Calculated properties

Crystal & Case & Theory & Remark & Reaction energy (each species adsorbed separately) [eV] \\
\hline
the reaction NH* → H* + N* on Al/Ni-terminated NiAl(110) precovered with 7.5 Al(CH3) per nm² & 0.94 nm² cell & RPBE//rev-vdW-DF2 & not checked against measurements; an adsorbed state may be short-lived & 0.81 \\
bond-breaking step HCOOH* → CHOH* + O* on fluorine-precovered iridium (211), 12.8 F nm⁻² & 1.09 nm² cell & r2SCAN+rVV10//rev-vdW-DF2 & not checked against measurements; the layer rearranges into a higher form than its reference, and a lower one may exist & 0.87 \\